First-principles data

Formula  Space group  Case  Functional  Median free path (heat carriers) [nm]  Median speed (heat carriers) [km/s]  Median lifetime (heat carriers) [ps]
Cs5As2Br12  R-3m  calculated at 300 K  r2SCAN+rVV10  8.6  1.1  6.7
quaternary Heusler TiFeCoAl  -  calculated at 300 K  r2SCAN  61  3.7  20